Calculated properties

Q: What does r²SCAN with half a core hole give for an O atom (neighbours In at 1.97 Å (which has 5 O), In at 2.08 Å (6 O), In at 2.12 Å (6 O); 3.8 Å from the defect) at an O vacancy (charge +2; the missing O was bonded to 3 In and 1 Zn; nearest metals In at 2.1 Å, Zn at 2.5 Å, In at 2.6 Å, In at 2.6 Å and In at 3.5 Å) in amorphous oxide of In and Zn in the atomic ratio 1:1 (1 eV broadening, energy scale calibrated to ZnO's measured peak) (remark: not checked against measurements; a learned potential made the glass; includes a lasting rearrangement of the glass)?
A: The maximum cross-section σ_max of the 1st of 4 O K-edge absorption peaks is 1.14 Mb, the σ_peak (O K-edge, 2nd of 4 peaks) is 0.76 Mb, the σ_peak (O K-edge XAS, peak 3 of 4) is 0.72 Mb and the O K-edge absorption cross section at the 4th of 4 peaks is 0.66 Mb.

Q: What does r²SCAN with half a core hole give for the mean spectrum of 32 random O atoms in InGaZnO4 (amorphous, quench rate = 270 K/ps) (defect-free, 1 eV broadening, energy scale calibrated to ZnO's measured peak) (remark: not checked against measurements; a learned potential made the glass)?
A: The O K-edge peak absorption cross section (single peak) is 0.93 Mb.